{"compound": "SiO2 on the polar faces of GaN", "system": "Si atom (bonded to 3 O at 1.62 to 1.65 Å and 1 Si at 2.36 Å; 1.2 Å from the defect's centre; 5.0 Å into the amorphous SiO2 from the interface at the N face (000-1) of GaN) at an O vacancy (charge 0; 4.1 Å into the amorphous SiO2 from the interface at the N face (000-1) of GaN) in a stack", "method": "PBEsol ΔSCF on HSE06 geometries", "remark": "atoms' shifts narrowly missed their lab check; one small model of the interface; the frozen core made Si's shifts 12% too large in test molecules", "Si 2p core-electron binding energy shift (ΔCEBE), zeroed at the interior average of the amorphous SiO2 film without the defect [eV]": -0.83, "ΔE_init(Si 2p) relative to the mean binding energy inside defect-free a-SiO2 [eV]": -0.40, "core-hole screening part of the silicon 2p XPS peak shift from the mean position inside the defect-free amorphous SiO2 layer [eV]": -0.43}
{"compound": "4H-SiC", "space_group": "P63mc", "system": "Be on Si's site next to N on C's site, 4H polytype, charge -1, on the Si site with 4 C at 1.89 to 1.90 Å and the C site with 4 Si at 1.88 to 1.90 Å, atom: Si with 1 N at 1.82 Å and 3 C at 1.88 to 1.89 Å, 1.8 Å from the defect", "method": "HSE06 ΔSCF on r²SCAN geometries", "remark": "such values missed their lab check; the frozen core may make Si's shifts 10 to 20% too large", "Si 2p BE shift referenced to the same crystallographic site in the pristine host [eV]": 0.21, "Si 2p XPS chemical shift vs. the mean of all silicon sites in the defect-free crystal [eV]": 0.19}
{"compound": "SiO2 on 4H-SiC(11-20)", "system": "Si atom (bonded to 2 O at 1.64 Å, 1 C at 2.01 Å and 1 Si at 2.48 Å; 1.6 Å from the defect's centre; 1.3 Å into the amorphous SiO2 from the interface) at an O vacancy (charge 0; 1.7 Å into the amorphous SiO2 from the interface) in a stack", "method": "r²SCAN ΔSCF on HSE06 geometries", "remark": "atoms' shifts narrowly missed their lab check; one small model of the interface; the frozen core made Si's shifts 12% too large in test molecules; includes this model's interface dipole", "ΔBE(Si 2p) vs. the interior average of defect-free 4H-SiC [eV]": 1.16}
{"compound": "SiO2 on Si(001) under 1.5% biaxial compression", "system": "Si atom (bonded to 3 Si at 2.36 to 2.38 Å; 0.0 Å from the defect's centre; 0.5 Å into the Si from the interface) at a Si dangling bond (backed by three Si) (charge -1; 0.5 Å into the Si from the interface) in a stack", "method": "r²SCAN ΔSCF on HSE06 geometries", "remark": "atoms' shifts narrowly missed their lab check; one small model of the interface; the frozen core made Si's shifts 12% too large in test molecules", "XPS binding-energy shift of Si 2p from the same atom's defect-free value [eV]": -1.54}
{"compound": "Si4O5N2 film on the Si(001) substrate", "system": "Si atom (bonded to 1 O at 1.62 Å, 1 F at 1.66 Å and 2 Si at 2.31 to 2.35 Å; bonded to the added F; 1.1 Å into the Si from the interface) at a regular Si-Si bond with added F (charge +1; 0.9 Å into the Si from the interface) in a stack", "method": "HSE06 ΔSCF", "remark": "atoms' shifts narrowly missed their lab check; one small model of the interface; the frozen core made Si's shifts 12% too large in test molecules", "XPS binding-energy shift of Si 2p from the same atom's defect-free value [eV]": 1.50}
{"compound": "pseudomorphic Si0.5Ge0.5 on Si(001)", "system": "Si atom (bonded to 3 Si at 2.33 to 2.35 Å and 1 Ge at 2.38 Å; 3.0 Å from the defect's centre; 0.7 Å into the Si0.5Ge0.5 from the interface) at interstitial H (charge +1; at the interface) in a stack", "method": "PBEsol ΔSCF on HSE06 geometries", "remark": "atoms' shifts narrowly missed their lab check; one small model of the interface; the frozen core made Si's shifts 12% too large in test molecules", "Si 2p core-level shift relative to the mean binding energy inside defect-free Si0.5Ge0.5 [eV]": 0.26, "Si 2p initial-state shift with respect to the average binding energy in the interior of the Si0.5Ge0.5 without the defect [eV]": 0.23, "final-state contribution to the Si 2p binding-energy shift relative to the mean line inside defect-free Si0.5Ge0.5 [eV]": 0.03}
{"compound": "HfO2 film on the Si(001) substrate", "system": "Si atom (bonded to 2 O at 1.63 to 1.64 Å and 2 Si at 2.33 Å; bonded to the added O; 0.6 Å into the Si from the interface) at a Si dangling bond (backed by two Si and one O) with added OH (charge 0; 0.4 Å into the amorphous HfO2 from the interface) in a stack", "method": "PBEsol ΔSCF on HSE06 geometries", "remark": "atoms' shifts narrowly missed their lab check; one small model of the interface; the frozen core made Si's shifts 12% too large in test molecules", "Si 2p binding energy shift with respect to the average in the interior of defect-free silicon [eV]": 1.15, "initial-state contribution to the Si 2p core-level shift relative to the mean line position inside the defect-free Si [eV]": 0.51, "final-state relaxation part of the Si 2p chemical shift vs. the average line inside defect-free silicon [eV]": 0.64}
{"compound": "a-Al2O3/a-SiO2 stack", "system": "Si atom (bonded to 3 O at 1.63 to 1.67 Å and 1 Si at 2.37 Å; 1.4 Å from the defect's centre; 2.5 Å into the amorphous SiO2 from the interface) at an O vacancy (charge 0; 3.1 Å into the amorphous SiO2 from the interface) in a stack", "method": "HSE06 ΔSCF", "remark": "atoms' shifts narrowly missed their lab check; one small model of the interface; the frozen core made Si's shifts 12% too large in test molecules", "Si 2p core-electron binding energy shift (ΔCEBE), zeroed at the interior average of the amorphous SiO2 film without the defect [eV]": -0.53}
{"compound": "HfSiO4 film on the Si(001) substrate", "system": "Si atom (bonded to 3 O at 1.60 to 1.65 Å and 1 Si at 2.39 Å; 1.3 Å from the defect's centre; 6.2 Å into the amorphous HfSiO4 from the interface) at an O vacancy (charge 0; 5.7 Å into the amorphous HfSiO4 from the interface) in a stack", "method": "PBEsol ΔSCF on HSE06 geometries", "remark": "atoms' shifts narrowly missed their lab check; one small model of the interface; the frozen core made Si's shifts 12% too large in test molecules; includes this model's interface dipole", "Si 2p binding energy shift with respect to the average in the interior of defect-free silicon [eV]": 2.29, "initial-state contribution to the Si 2p core-level shift relative to the mean line position inside the defect-free Si [eV]": 0.76, "final-state relaxation part of the Si 2p chemical shift vs. the average line inside defect-free silicon [eV]": 1.53}
{"compound": "HfO2/SiO2 on strained Si0.5Ge0.5(001) lattice-matched in plane to Si", "system": "Si atom (bonded to 2 O at 1.64 to 1.66 Å, 1 Si at 2.31 Å and 1 Ge at 2.33 Å; bonded to the added O; 0.8 Å into the Si0.5Ge0.5 from the Si0.5Ge0.5/SiO2 interface at the channel's upper face) at a Si dangling bond (backed by one Ge, one O and one Si) with added OH (charge 0; 0.2 Å into the amorphous SiO2 from the Si0.5Ge0.5/SiO2 interface at the channel's upper face) in a stack", "method": "r²SCAN ΔSCF on HSE06 geometries", "remark": "atoms' shifts narrowly missed their lab check; one small model of the interface; the alloy is an ordered stand-in; the frozen core made Si's shifts 12% too large in test molecules", "Si 2p core-level shift relative to the mean binding energy inside defect-free Si0.5Ge0.5 [eV]": 1.49}
{"compound": "HfO2/SiO2 on Si0.75Ge0.25(001) strained to Si", "system": "Si atom (bonded to 1 F at 1.63 Å, 1 O at 1.65 Å, 1 Si at 2.35 Å and 1 Ge at 2.43 Å; bonded to the added F; 0.3 Å into the Si0.75Ge0.25 from the Si0.75Ge0.25/SiO2 interface at the channel's upper face) at an O vacancy with added 2 F (charge 0; 0.2 Å into the Si0.75Ge0.25 from the Si0.75Ge0.25/SiO2 interface at the channel's upper face) in a stack", "method": "HSE06 ΔSCF", "remark": "atoms' shifts narrowly missed their lab check; one small model of the interface; the alloy is an ordered stand-in; the frozen core made Si's shifts 12% too large in test molecules", "Si 2p core-level shift relative to the mean binding energy inside defect-free Si0.75Ge0.25 [eV]": 2.23}
{"compound": "(001) silicon with Hf0.5Zr0.5O2 over an interlayer of SiO2", "system": "Si atom (bonded to 4 O at 1.60 to 1.68 Å; 4.1 Å from the defect's centre; 0.9 Å into the amorphous SiO2 from the SiO2/Hf0.5Zr0.5O2 interface nearest the channel's lower face) at interstitial H (charge +1; 1.2 Å into the amorphous SiO2 from the SiO2/Hf0.5Zr0.5O2 interface nearest the channel's lower face) in a stack", "method": "r²SCAN ΔSCF on HSE06 geometries", "remark": "atoms' shifts narrowly missed their lab check; one small model of the interface; a final state kept from drawing electrons into an empty level; the frozen core made Si's shifts 12% too large in test molecules; includes this model's interface dipole", "Si 2p binding energy shift with respect to the average in the interior of defect-free silicon [eV]": 4.22}
{"compound": "SiO2 on Si3N4", "system": "Si atom (bonded to 4 N at 1.67 to 1.90 Å; 3.3 Å from the defect's centre; 2.4 Å into the amorphous Si3N4 from the interface) at a Si dangling bond (backed by three N) with Al in place of the Si (charge +2; 1.4 Å into the amorphous Si3N4 from the interface) in a stack", "method": "HSE06 ΔSCF", "remark": "atoms' shifts narrowly missed their lab check; one small model of the interface; atoms move off their sites; the frozen core made Si's shifts 12% too large in test molecules", "Si 2p core-electron binding energy shift (ΔCEBE), zeroed at the interior average of the amorphous Si3N4 film without the defect [eV]": 2.41}